First-principles data

ωB97M-V//PBE0-D3(BJ) gives the gas-phase reaction ZrCp(NMe2)3 + NH3 → ZrCp(NH2)(NMe2)2 + HNMe2 (remark: not checked against measurements; the barrier from the reactants' complex may be much higher) an activation enthalpy at 298 K (one step, from separated reactants) of 22.8 kJ/mol, a Gibbs energy of activation at 298 K and 1 bar (one step, from separated reactants) of 75 kJ/mol, a Gibbs energy of activation at 500 K and 1 bar (one step, from separated reactants) of 109 kJ/mol and a Gibbs energy of activation at 700 K and 1 bar (one step, from separated reactants) of 142 kJ/mol.
DD-PBE0 on HSE06 geometries gives Co at the Hf position (Co_{Hf}) in monoclinic HfO₂ (charge -1, spin 2, about C1 symmetry, nucleus: O with 3 Hf at 2.12 to 2.21 Å and 1 Co at 2.26 Å, 2.26 Å from the atom with the most spin) an isotropic ¹⁷O hyperfine coupling a of -8.51 MHz, an axial ¹⁷O hyperfine coupling b (A∥ = a + 2b) of -2.82 MHz, a quadrupole coupling eQVzz/h of ¹⁷O of -1.13 MHz and a net spin on the atom (in its Voronoi cell) of 0.056 electrons.
r2SCAN+rVV10 gives a single W adatom on Mo(110) (unreacted with the surface) (remark: this method missed its lab check) a binding energy against the free atom (positive if bound) of 6.50 eV.
r2SCAN+rVV10 predicts that the reaction WF6 → WF5* + F* at a full inhibitor layer of acetic acid (bound by AcOH + NH2* → C2H3O2* + NH3; 4.3 per nm²) on amorphous Si₃N₄, surface groups: 4.3 NH₂/nm² + 4.3 NH/nm² (1.16 nm² cell) (remark: one patch of a glass that a learned potential made; the slab has a lower form) has a Bader charge of the reacting Si atom at the transition state of 3.20 e, a Bader charge of the reacting N atom at the transition state of -1.88 e, a Bader charge of the reacting W atom at the transition state of 3.47 e and a Bader charge of the reacting F atom at the transition state of -0.63 e.
r2SCAN-D4//PBE0-D3(BJ) gives the gas-phase reaction AuMe3(CNMe) → AuMe3 + CNMe (CNMe: methyl isocyanide) (remark: this method missed its lab check) a bond dissociation enthalpy at 298 K of 146.3 kJ/mol.
HSE06+rVV10 on r2SCAN+rVV10 geometries gives one Ir atom on free-standing monolayer h-BN with a six-atom hole (one ring) whose 6 rim atoms each carry one H (where it lands, in a periodic sheet of 72 atoms) a highest filled level relative to the vacuum (on the atom's side) of -4.96 eV and a lowest empty level relative to the vacuum (on the atom's side) of -3.32 eV.
HSE06 on r2SCAN geometries predicts that an O atom (bonded to 1 In, 1 Ga and 1 Zn; to 1 In and 2 Ga without the defect; 3.78 Å from the defect) at interstitial H (charge -1; as a hydroxyl; nearest metals Zn at 2.3 Å, Ga at 2.3 Å, In at 2.6 Å, In at 2.8 Å and In at 2.8 Å) in amorphous InGaZnO4 of low density (4.75 g/cm³) (remark: such values missed their lab check; a learned potential made the glass; it may ionize in a larger cell; metals trap two of the electrons, and in HSE06 such forms are almost never as stable as charge +1; includes a lasting rearrangement of the glass) has a quadrupole coupling C_Q of ¹⁷O of 5.35 MHz.
transition-state theory on r2SCAN+rVV10 gives the reaction [C4H12NSi]* + Mo(NMe2)4 → NMe2* + [C4H12NSi]Mo(NMe2)3* (Mo(NMe2)4 = tetrakis(dimethylamido)molybdenum) at a full inhibitor layer of bis(dimethylamino)dimethylsilane (bound by SiMe2(NMe2)2 → SiC4H12N* + C2H6N*; 1.1 per nm²), less one molecule per cell, on bare TiN(100) (1.78 nm² cell, gas at 10 Pa) (remark: not checked against measurements; from a constrained structure, not a true saddle; with estimated vibrations) a log10 of the prefactor of the reaction from the adsorbed state in s⁻¹ (250 °C) of 13.1 and a log10 of the rate constant of the reaction from the adsorbed state in s⁻¹ (250 °C) of -47.2.